PBEsol predicts that C15 ZrFe₂ (#227) (-1% (001) biaxial strain) has a net spin moment of 1.0 μB/atom. In experiments on unstrained ZrFe2 (C15, Fd-3m), the saturation moment per atom is 1.07 μB.

MACE-MPA-0 (machine-learned potential) predicts that MoZr₂N (#71) has a bulk modulus of 168 GPa.

rVV10 predicts that Cl (Pbca) (at 8 GPa) (remark: doubtful: it relaxed to a cell whose proportions differ from the given one's by over 8%) has a computed direct band gap of 1.202 eV.

r2SCAN gives Sr2Ag2CoO2Se2 (I4/mmm) a net spin moment of 0.3 μB/atom.

rSCAN predicts that Ba2Cu2PAs (P-6m2) has a computed band-gap energy of 0.0 eV.

HSE06 gives orthorhombic ZnSiN2 (Pna21) (+3.6% shear strain between [100] and [010]) a mean nearest-neighbor separation of 1.812 Å, a shortest N nearest-neighbour distance of 1.729 Å and a longest N bond length in the first coordination shell of 1.758 Å.

PBEsol predicts that ordered In₀.₂₅Sc₀.₁₂₅Al₀.₆₂₅N (#8) has a static k value of 10.

MS-B86bl predicts that ordered RhPdSb₀.₅As₀.₅ (#99) (-1% strain applied along the [110] axis) has an electronic DOS in a window of about ±0.2 eV centered on the Fermi energy of 0.156 states/eV per atom.